Computed values

| formula | space group | functional | volume per atom [Å3/atom] |
|---|---|---|---|
| Al<sub>2</sub>ZrO<sub>5</sub> | Cmcm, no. 63 | r2SCAN | 11.1 |
| AlInSb2 | P-4m2 | PET-OMAD-S+D3(BJ) (machine-learned potential) | 30.6 |